First-principles data

According to harmonic transition-state theory on RPBE//rev-vdW-DF2, adsorbed CH<sub>3</sub>CH<sub>2</sub>I → adsorbed C<sub>2</sub>H<sub>5</sub> + adsorbed I on Rh(111) bearing 2.5 Me-amd ligands per nm² (1.57 nm² cell, Me-amd: N,N'-dimethylacetamidinate) (remark: any barrier to entering the layer is left out) has a log10(s<sub>r</sub>) at 300 °C, with s<sub>r</sub> the reactive sticking coefficient without blocking by the layer of -15.5. At the harmonic transition-state theory on optB88-vdW//rev-vdW-DF2 level, the reaction Ru(EtCp)2* → Ru(EtCp)* + (EtCp)* on Ru(0001) precovered with 7.5 CO per nm² (1.59 nm² of surface per periodic cell) (remark: the same calculation in rev-vdW-DF2 missed its lab check on clean surfaces' barriers; any barrier to entering the layer is left out; DFT didn't follow the whole path; may be too fast, as any rise to the separated fragments isn't counted) shows a log10(s<sub>r</sub>) at 300 °C, with s<sub>r</sub> the reactive sticking coefficient without blocking by the layer of -0.9. At the harmonic transition-state theory on rev-vdW-DF2 level, the reaction MoCp2Cl2* → MoCp2Cl* + Cl* on Mo(110) precovered with 9.1 NH per nm² (1.75 nm² of surface per periodic cell) (remark: this method missed its lab check on clean surfaces' barriers; the layer has a lower arrangement that the search missed; the layer rearranges into a higher form than its reference, and a lower one may exist; any barrier to entering the layer is left out; may be too fast, as any rise to the separated fragments isn't counted) shows a log10(s<sub>r</sub>) at 300 °C, with s<sub>r</sub> the reactive sticking coefficient without blocking by the layer of 0.0. According to harmonic transition-state theory on r²SCAN+rVV10//rev-vdW-DF2, the reaction Ir(EtCp)(cod)* → Ir(cyclo[CCH2CH2CHCHCH2CH2CH])(EtCp)* + H* on Ir(111) precovered with 3.7 CO per nm² (1.61 nm² cell, cod: 1,5-cyclooctadiene) (remark: the same calculation in rev-vdW-DF2 missed its lab check on clean surfaces' barriers; any barrier to entering the layer is left out; may be too fast, as any rise to the separated fragments isn't counted) has a log10(s<sub>r</sub>) at 300 °C, with s<sub>r</sub> the reactive sticking coefficient without blocking by the layer of 0.0.